Computed values

According to LAK on r2SCAN geometries, an O atom (bonded to 2 In and 1 Ga; 3.49 Å from the defect) at an O vacancy holding one H (charge -1; as H on metal; the missing O was bonded to 3 In and 1 Ga; nearest metals In at 1.6 Å, In at 1.8 Å, In at 2.2 Å, Zn at 3.5 Å and Ga at 3.6 Å) in InGaZnO₄ with an amorphous structure (remark: such values missed their lab check; a learned potential made the glass; metals trap two of the electrons, and in HSE06 such forms are almost never as stable as charge +1) has a ¹⁷O quadrupole coupling constant (C_Q) of 4.74 MHz.